Calculated properties

PbTm2S4 in Pnma by HSE06 (remark: 4f levels left out) → calculated energy gap 3.10 eV
ZnGa2Br8 in C2/m by HSE06 → calculated energy gap 4.16 eV
V6Mo5Pt in Immm by r²SCAN → calculated energy gap 0.00 eV
KPaPuS4 in Imma by HSE06 → calculated energy gap 1.77 eV
K3AgCo2Cl8 in P-3m1 by r2SCAN+U+rVV10 → calculated energy gap 2.80 eV
LaAuOSe in P2_1 by r2SCAN+rVV10 → calculated energy gap 1.59 eV
MgTi2Mo in P4/mmm by r²SCAN → calculated energy gap 0.00 eV
NiCrSe2 in P2_1/c by r2SCAN+rVV10 → calculated energy gap 0.00 eV